Q: What does evGW@r²SCAN give for BaAl2S4 (I422)?
A: The computed band gap is 5.78 eV.
In the lab, BaAl2S4 (cubic, Pa-3) shows a band gap of 4.1 eV.

Task: estimate the DFT-HSE06 result for WMoIrCo (Pmmm) (+2.4% (001) biaxial strain, out-of-plane dimension fixed).
Answer: density of states within about 0.2 eV of the Fermi level 0.384 states/eV per atom, mean Fermi velocity 7.787 10⁵ m/s, energy relative to the unstrained cell 34.76 meV/atom and mean in-plane stress, positive in tension 16.28 GPa

Q: What does PET-OMAD-S (machine-learned potential) give for HfW3B4 (Pmm2)?
A: The lowest optical phonon at the zone centre (negative if imaginary) is 111.6 cm⁻¹.

Q: What does DFT-PBEsol give for PtCo2Cu3 (P-6m2)?
A: The volume is 12.0 Å³/atom.

Task: estimate the DFT (LDA) result for Cu (Fm-3m) (+2% uniaxial strain along [110], other dimensions held).
Answer: computed band gap 0.00 eV
Experimentally, unstrained Cu (Fm-3m) has a band gap of 0 eV (a metal, no gap).

Q: What does PET-OMat-S (machine-learned potential) give for Sn2Ge3SiN8 (R3m)?
A: The bulk modulus is 191 GPa.

Task: estimate the DFT (LDA) result for IrCo3Si4 (R3) (remark: doubtful: it includes the strain energy of another functional's geometry).
Answer: formation energy -0.71 eV/atom

Q: What does DFT-PBEsol give for MgAg2SiS4 (P-42m)?
A: The lowest optical phonon at the zone centre (negative if imaginary) is 30.09 cm⁻¹, the mean electronic relative permittivity is 6.202 and the long-wavelength refractive index (mean over directions) is 2.490.

Task: estimate the DFT-PBEsol result for Ba2CaNbO6 (C2/m) (-4.5% uniaxial strain along [100]) (remark: without LO-TO splitting).
Answer: highest zone-center phonon frequency 747 cm-1

Q: What does DFT-HSE06 give for TaRhCu2 (I4/mmm)?
A: The density of states within about 0.2 eV of the Fermi level is 0.487 states/eV per atom and the mean Fermi velocity is 4.621 10⁵ m/s.

Q: What does DFT-HSE06 give for Zr2RhHg (P4/mmm) (remark: doubtful: it relaxed to a cell whose proportions differ from the given one's by over 8%; without LO-TO splitting)?
A: The highest zone-center phonon frequency is 197 cm-1.

Q: What does HISS give for BeZn4S5 (I-4m2) ((001) biaxial strain, ε = +2.4%)?
A: The lowest optical phonon at the zone centre (negative if imaginary) is 77.10 cm⁻¹.

Q: What does DFT-PBEsol give for Ti6CuTe2 (P-62m)?
A: The shear modulus (Hill average) is 63.62 GPa, the Young's modulus (Hill average) is 163.8 GPa, the elastic constant C11 is 223.8 GPa, the elastic constant C12 is 101.2 GPa, the elastic constant C13 is 80.52 GPa and the elastic constant C33 is 192.6 GPa.

Q: What does PBEsol+DMFT give for Ba2Fe2OS2F2 (I4/mmm)?
A: The largest lasting moment of a d shell in the paramagnet is 3.806 μB and the largest instantaneous moment of a d shell is 3.834 μB.

Q: What does MACE-MPA-0 (machine-learned potential) give for SnSi6C2Ge5 (R3m)?
A: The elastic constant C44 is 32.45 GPa, the Poisson's ratio (Hill average) is 0.309, the Vickers hardness (empirical estimate) is 5.461 GPa, the longitudinal speed of sound in a polycrystal is 5.630 km/s, the transverse speed of sound in a polycrystal is 2.958 km/s and the elastic Debye temperature is 366.8 K.

Task: estimate the r²SCAN+SOC result for Y4GaPS2 (P2/m).
Answer: volume 22.8 Å³/atom

Task: estimate the DFT-HSE06 result for TlRhF6 (R-3).
Answer: lowest optical phonon at the zone centre (negative if imaginary) 122.2 cm⁻¹

Q: What does DFT-r2SCAN give for Ga5InN6 (P3m1)?
A: The lowest optical phonon at the zone centre (negative if imaginary) is 61.26 cm⁻¹.

Task: estimate the DFT (LDA) result for ZnCuAg4 (C2/m).
Answer: density of states within about 0.2 eV of the Fermi level 0.274 states/eV per atom

Q: What does RS-DDH give for Ga2Al3P3As2 (Imm2) (3 GPa)?
A: The computed band gap is 2.06 eV.

Q: What does DFT-PBEsol give for ordered ScSi0.75Ge0.25 (Cm)?
A: The bulk modulus is 106 GPa.

Task: estimate the PET-OMat-S (machine-learned potential) result for YCu2As2 (P-3m1).
Answer: bulk modulus 89 GPa

Task: estimate the optB88-vdW result for Hf4NiGe (I422) (remark: doubtful: the average over energy may be far from the value at the Fermi level itself, and can even change the other way).
Answer: density of states within about 0.2 eV of the Fermi level 1.151 states/eV per atom

Task: estimate the rVV10 result for Sn3Ge8Pb (P3m1) (-2.25% (11-20) biaxial strain, out-of-plane dimension fixed).
Answer: energy relative to the unstrained cell 10.41 meV/atom and mean in-plane stress, positive in tension -2.589 GPa

Q: What does WC give for NbCoIrSi2 (I-4m2)?
A: The density of states within about 0.2 eV of the Fermi level is 0.453 states/eV per atom.

Q: What does SCAN+rVV10 give for Si2CGe (P-4m2) ([100] axis strained by -1.5%, remaining dimensions unchanged)?
A: The computed band gap is 0.00 eV.

Q: What does DFT-HSE06 give for BaY2O3 (C2/m)?
A: The formation energy is -2.81 eV/atom.

Task: estimate the DFT-r2SCAN result for NaLiS (P4_2/mmc).
Answer: formation energy -1.34 eV/atom

Task: estimate the MACE-MPA-0 (machine-learned potential) result for CrB-type NiB (+4.5% [010]/[100] shear strain).
Answer: lowest optical phonon at the zone centre (negative if imaginary) 197.4 cm⁻¹

Task: estimate the DFT (LDA) result for MgTi2B6 (P6/mmm).
Answer: computed band gap 0.00 eV

Q: What does HSEsol give for BaPt3Cu2 (P6/mmm) (remark: without LO-TO splitting)?
A: The highest zone-center phonon frequency is 251 cm-1.

Task: estimate the DFT-PBEsol result for ZnTl2SnSb4 (I-42m).
Answer: density of states within about 0.2 eV of the Fermi level 0.074 states/eV per atom, shear modulus (Hill average) 18.76 GPa, Young's modulus (Hill average) 48.86 GPa, elastic constant C11 57.36 GPa, elastic constant C12 33.39 GPa and elastic constant C13 32.74 GPa